With r2SCAN, we obtain for the Os_Si defect in pentatitanium trisilicide (P6_3/mcm) a μ(Os) of 0 Bohr magnetons, a defect relaxation volume of 2.9 Å^3, a shortest Os-Ti interatomic distance of 2.61 Å and a shortest Os-Si interatomic distance of 2.82 Å.